Simulation summary

| Formula | Space group | Case | Theory | Remark | Change in relaxed work of separation per Cr atom (bulk-to-surface segregation energy, negative if embrittling) [eV] | Relative change in relaxed cleavage energy compared with the pristine crystal [%] | Griffith work of fracture after relaxation (both fracture surfaces together) [J m⁻²] |
|---|---|---|---|---|---|---|---|
| moly disilicide (MoSi2) | I4/mmm, No. 139 | cleavage along a (001) plane doped with Cr at Mo sites, C11b structure, Cr sheet of 2.44 nm⁻² or 1 per 4 primitive surface cells, uncharged cell, fracture plane between atomic layers spaced 1.33 Å, Si outermost on each face | RPBE on rescaled r²SCAN geometries | not checked against measurements | -0.14 | -1.2 | 4.29 |